Computed values

- hexagonal LiBeSb (space group P63mc, no. 186): r2SCAN meta-GGA hole mass (in the ab plane) 0.58 m_e, hole mass (along c) 0.11 m_e
- Rb3Zr2P5S18 (space group Cc): r2SCAN+rVV10 hole mass (along b) 4.4 m_e, hole mass (along a) 5.2 m_e
- Li5NiOF5 (space group P4/mmm): r2SCAN+U hole mass (in the ab plane) 0.57 m_e
- hexagonal Na3La9O3(BO3)8 (space group P-62m, no. 189): r2SCAN meta-GGA hole mass (in the ab plane) 1.9 m_e
- orthorhombic Ba2WO5 (space group Pnma, no. 62): r2SCAN meta-GGA hole mass (along b) 4.0 m_e, hole mass (along a) 6.9 m_e, hole mass (along c) 10 m_e
- monoclinic Lu(NO3)(OH)2 (space group P21, no. 4): r2SCAN+rVV10 hole mass (along a) 7.3 m_e, hole mass (along b) 8.0 m_e, hole mass (normal to the ab plane) 23 m_e
- Mg2SiO4 (space group I-42d): r2SCAN meta-GGA hole mass (in the ab plane) 4.1 m_e, hole mass (along c) 17 m_e
- Li2SnN2 (space group P-3m1): r2SCAN meta-GGA hole mass (in the ab plane) 0.63 m_e, hole mass (along c) 2.9 m_e